Calculated properties

RPBE//r²SCAN+rVV10 run on clean Si(001)-2×1, reaction Si3H8(g) → SiH(SiH3)2* + H* (dissociative adsorption) at the two atoms of one dimer (bare Si and bare Si), 2.36 nm² cell (remark: r2SCAN+rVV10 missed its lab check on barriers) finished: activation barrier (from the adsorbed state) = 0.07 eV, transition-state energy (relative to the separated reactants) = 0.25 eV, reverse barrier = 1.87 eV, overall barrier (largest rise from any state to a later one) = 0.25 eV
ωB97M-V//r²SCAN+rVV10 with a CCSD(T) cluster correction run on a-SiO2 surface, OH coverage 4.1 nm⁻², etch step (*O)2SiF2 + HF(g) → (*O)SiF3 + *OH (HF breaking the Si-O back bond, with a neighbouring group of the surface as the proton's relay; once the site has reacted with 1 HF), initial bond lengths at one Si site: Si–F 1.57 and 1.58 Å, Si–O 1.59 and 1.61 Å, cell area 1.45 nm² (remark: r2SCAN+rVV10 missed its lab check on barriers; a lower path may exist; one patch of a glass that a learned potential made; one site of one small amorphous model; the surface is metastable, as it has a lower form) finished: activation barrier (from the adsorbed state) = 2.21 eV, transition-state energy (relative to the separated reactants) = 1.63 eV, reverse barrier = 2.00 eV